First-principles data

According to r²SCAN with a full core hole, an O atom (neighbours Ga at 1.86 Å (which has 4 O), Zn at 2.00 Å (4 O), Zn at 2.01 Å (4 O), Zn at 2.16 Å (4 O)) in a-GaZnO (Ga:Zn = 1:5) (quenched, defect-free, sample ID 3, 1 eV broadening applied, energy calibrant: measured ZnO peak) (remark: not checked against measurements; a learned potential made the glass) has a σ$_{peak}$ (O K-edge absorption, 1st of 3 peaks) of 0.98 Mb, an O K-edge absorption cross section at the 2nd of 3 peaks of 1.01 Mb and a σ$_{peak}$ (O K-edge XAS, peak 3 of 3) of 0.56 Mb.